We ran r²SCAN+SOC on LiRh3 [Imm2] (r2SCAN structure, axes a < c < b) and found that its product ρλ of resistivity and mean free path (constant mean free path, along a) is 4.68 ×10⁻¹⁶ Ω m², its product ρλ of resistivity and mean free path (constant mean free path, along b) is 10.3 ×10⁻¹⁶ Ω m², its product ρλ of resistivity and mean free path (constant mean free path, along c) is 7.11 ×10⁻¹⁶ Ω m² and its product ρλ of resistivity and mean free path (constant mean free path, from the conductivity's mean over directions) is 6.64 ×10⁻¹⁶ Ω m². We ran r²SCAN on iridium telluride (IrTe₂) [C2/m, no. 12] (r2SCAN structure, axes b < c < a) and found that its product ρλ of resistivity and mean free path (constant mean free path, from the conductivity's mean over directions) is 57.3 ×10⁻¹⁶ Ω m².